Calculated properties

Compound  Space group  Method  Result
Mn2Fe3  P4/mmm  r²SCAN  Mn 3d contribution to N(E$_F$) in states per eV per Mn atom 0.28; Fe 3d contribution to N(E$_F$) in states per eV per Fe atom 0.54
HfPdZnIn  F$\bar{4}$3m, no. 216  r²SCAN  Hf 5d contribution to N(E$_F$) in states per eV per Hf atom 0.62; Pd 4d contribution to N(E$_F$) in states per eV per Pd atom 0.15; Zn 3d contribution to N(E$_F$) in states per eV per Zn atom 0.009; In 5s contribution to N(E$_F$) in states per eV per In atom 0.027; In 5p contribution to N(E$_F$) in states per eV per In atom 0.19
V4Ir5Al  P4/mmm  r²SCAN  V 3d contribution to N(E$_F$) in states per eV per V atom 0.99; Ir 5d contribution to N(E$_F$) in states per eV per Ir atom 0.32; Al 3p contribution to N(E$_F$) in states per eV per Al atom 0.083
Y$_3$MgPt$_{12}$  P4/mmm, no. 123  r²SCAN  Y 4d contribution to N(E$_F$) in states per eV per Y atom 0.28; Pt 5d contribution to N(E$_F$) in states per eV per Pt atom 0.82
CuAgGa$_4$  P4/mmm, no. 123  r²SCAN  Cu 3d contribution to N(E$_F$) in states per eV per Cu atom 0.080; Ag 4d contribution to N(E$_F$) in states per eV per Ag atom 0.057; Ga 4s contribution to N(E$_F$) in states per eV per Ga atom 0.084; Ga 4p contribution to N(E$_F$) in states per eV per Ga atom 0.26
Ca$_4$RuIr$_2$  C2/m, no. 12  r²SCAN  Ca 3d contribution to N(E$_F$) in states per eV per Ca atom 0.16; Ru 4d contribution to N(E$_F$) in states per eV per Ru atom 0.27; Ir 5d contribution to N(E$_F$) in states per eV per Ir atom 0.19
Pd$_6$Pt$_2$Bi  C2/m, no. 12  r²SCAN  Pd 4d contribution to N(E$_F$) in states per eV per Pd atom 0.88; Pt 5d contribution to N(E$_F$) in states per eV per Pt atom 1.27; Bi 6s contribution to N(E$_F$) in states per eV per Bi atom 0.12; Bi 6p contribution to N(E$_F$) in states per eV per Bi atom 0.24
LiAg$_3$Cl$_6$  Cmmm, no. 65  r²SCAN  Ag 4d contribution to N(E$_F$) in states per eV per Ag atom 0.31; Cl 3p contribution to N(E$_F$) in states per eV per Cl atom 0.26
LaSc$_2$Cu  P4/mmm, no. 123  r²SCAN  La 5d contribution to N(E$_F$) in states per eV per La atom 1.47; La 4f contribution to N(E$_F$) in states per eV per La atom 0.17; Sc 3d contribution to N(E$_F$) in states per eV per Sc atom 1.10; Cu 3d contribution to N(E$_F$) in states per eV per Cu atom 0.16
Sc$_{12}$Cr$_5$C$_{15}$  P$\bar{6}$2m, no. 189  r²SCAN  Sc 3d contribution to N(E$_F$) in states per eV per Sc atom 0.30; Cr 3d contribution to N(E$_F$) in states per eV per Cr atom 0.44; C 2p contribution to N(E$_F$) in states per eV per C atom 0.11
Sr$_3$Bi$_2$O  Pbam, no. 55  r²SCAN+rVV10  Sr 4d contribution to N(E$_F$) in states per eV per Sr atom 0.031; Bi 6s contribution to N(E$_F$) in states per eV per Bi atom 0.010; Bi 6p contribution to N(E$_F$) in states per eV per Bi atom 0.072; O 2p contribution to N(E$_F$) in states per eV per O atom 0.005
Zr$_2$GaC  R$\bar{3}$m, no. 166  r²SCAN  Zr 4d contribution to N(E$_F$) in states per eV per Zr atom 0.41; Ga 4s contribution to N(E$_F$) in states per eV per Ga atom 0.018; Ga 4p contribution to N(E$_F$) in states per eV per Ga atom 0.27; C 2p contribution to N(E$_F$) in states per eV per C atom 0.067